First-principles data

With hybrid DFT (HSE06), we obtain for Sr2HoSbO6 in #225 (remark: 4f levels left out) a calculated minimum direct energy gap of 5.46 eV. Calculations on GdH2Cl in R-3m with hybrid DFT (HSE06) yield a calculated minimum direct energy gap of 2.87 eV.